DFT results

Task: estimate the DFT-r2SCAN result for Ba2Pd6GaP in R-3m.
Answer: ρ × λ (worst axis) 249 ×10⁻¹⁶ Ω m²

Task: estimate the DFT-r2SCAN result for intermetallic MoNiPd4 in #10.
Answer: 450 nm reflectance 67 %, 550 nm reflectance 70 %, 633 nm reflectance 69 % and 650 nm reflectance 70 %

Q: What does r2SCAN+rVV10 give for Rb2CdThS4 in P2/m?
A: The average atomic basin volume of rubidium from Bader analysis is 27.4 Å3, the average atomic basin volume of cadmium from Bader analysis is 18.1 Å3, the average atomic basin volume of thorium from Bader analysis is 20.8 Å3 and the average atomic basin volume of sulfur from Bader analysis is 31.9 Å3.

Task: estimate the DFT-r2SCAN result for intermetallic TiRuGa in #107.
Answer: bare conduction-electron plasma energy E_p 2.42 eV, minimum unscreened ħω_p over polarizations 2.37 eV, lowest-energy plasmon 19.08 eV, solar absorptance at zero transmittance 50 %, VLT (10 nm film) 20 % and width of the hyperbolic frequency range 0.00 eV

Task: estimate the DFT-r2SCAN result for Na6HgCl8 in Fm-3m.
Answer: per-atom electron population of the occupied Hg(5d) states 10, centroid of the occupied Hg 5d PDOS (E_VBM = 0) -4.99 eV, per-atom electron population of the occupied Cl(3p) states 5.7 and centroid of the occupied Cl 3p PDOS (E_VBM = 0) -1.43 eV

Q: What does DFT-r2SCAN give for Ag5ClF4 in I4/m?
A: The non-SOC r2SCAN band gap is 0.37 eV.

Task: estimate the DFT-r2SCAN result for CaMg2BiN (calcium magnesium bismuth nitride) in #123.
Answer: V_zz(N) -4.19 ×10²¹ V/m², η_Q(N) 0.00, magnitude of the N quadrupole coupling constant 2.07 MHz and N NQR frequency ν_NQR (highest line) 1.55 MHz

Task: estimate the DFT-r2SCAN result for Mg4RuIrSi2 (magnesium ruthenium iridium silicide) in #187.
Answer: Ir–Si nearest-neighbor distance 2.39 Å, Ru–Si nearest-neighbor distance 2.39 Å, Mg–Ir nearest-neighbor distance 2.82 Å and Mg–Ru nearest-neighbor distance 2.82 Å